Compound	Symmetry	System	Functional	Remark	Result
Rh$_5$Pb intermetallic	R32	-	HSE06	-	volume 14.9 Å³/atom
Pd3In	Pm-3m	+1.5% biaxial strain in the (111) plane	r²SCAN	-	lowest optical phonon at the zone centre (negative if imaginary) 110.5 cm⁻¹
Nb$_2$Ru intermetallic	P$\bar{3}$m1	P = 8 GPa	HSE06	-	volume 15.6 Å³/atom
Zr5Mo2	I4/mmm	-	PBEsol	-	calculated band gap 0.00 eV
Ti3Ir2Pt	P4/mmm	-1.2% biaxial strain in the (001) plane	HSE06	-	density of states within about 0.2 eV of the Fermi level 0.606 states/eV per atom; energy relative to the unstrained cell 5.217 meV/atom; mean in-plane stress, positive in tension -5.000 GPa
B2 CoAl	Pm$\bar{3}$m	-	LDA	-	density of states within about 0.4 eV of the Fermi level 0.505 states/eV per atom
HfZrMo4	F-43m	on the lattice of HfZrCo4	PBEsol	without LO-TO splitting	top optical phonon 554 cm-1
CsLiMnTe2	I-4m2	-	HSE06	not the ground state	energy of formation -1.11 eV/atom
LaBN$_2$	R$\bar{3}$m	-	vdW-DF-C09	doubtful	hole mass (harmonic mean over directions) 0.769 m_e
ScHfRuPt intermetallic	F$\bar{4}$3m	-	PBEsol	-	energy of formation -0.87 eV/atom
Mo$_3$STe$_5$	P3m1	-	PET-OMAD-S (machine-learned potential)	doubtful: it includes the strain energy of another functional's geometry	energy of formation -0.17 eV/atom
Ga$_2$TeSH$_2$	P1	-	r2SCAN+D3(BJ)	-	volume 21.3 Å³/atom
RhPt3	Pmmm	-	r2SCAN+rVV10	-	volume 14.7 Å³/atom
BaRuP (barium ruthenium phosphide)	P4/nmm	cell parameters taken from SrRuP	PBEsol	-	resistivity from phonons at 300 K (in the basal plane) 61.16 μΩ cm; resistivity from phonons at 300 K (along c) 51.53 μΩ cm; electron-phonon coupling constant λ 0.469; electrons' mean free path at 300 K 3.379 nm
SrS$_3$ (strontium sulfide)	P$\bar{4}$2$_1$m	-	PBEsol	-	energy of formation -1.11 eV/atom
Ta$_3$W intermetallic	P4/mmm	-	r²SCAN	-	volume 17.4 Å³/atom